Simulation summary

Q: What does PET-OMAD-S (machine-learned potential) give for Ga$_{4}$AlN$_{2}$As$_{3}$ in R3m?
A: The formation enthalpy is -0.22 eV atom⁻¹.

Task: estimate the optB88-vdW result for W$_{5}$Ru$_{3}$ in Cmmm.
Answer: formation enthalpy 0.08 eV atom⁻¹

Task: estimate the WC result for Ba$_{2}$Ca$_{2}$As$_{2}$O in I4/mmm.
Answer: formation enthalpy -1.92 eV atom⁻¹

Task: estimate the PET-OMAD-S (machine-learned potential) result for CdPbP$_{2}$ in I-42d.
Answer: formation enthalpy 0.15 eV atom⁻¹

Q: What does r2SCAN+D3(BJ) give for Lu2PbBr2 in R-3m?
A: The formation enthalpy is -1.43 eV atom⁻¹.

Task: estimate the PBEsol result for BaAu$_{2}$Ni in R-3m.
Answer: formation enthalpy -0.33 eV atom⁻¹

Task: estimate the AM05 result for BePb2SnTe4 in P2/m (remark: doubtful: it includes the strain energy of another functional's geometry).
Answer: formation enthalpy -0.14 eV atom⁻¹

Task: estimate the HSE06 result for Pb$_{3}$SiGe$_{4}$ in Pmm2.
Answer: formation enthalpy 0.25 eV atom⁻¹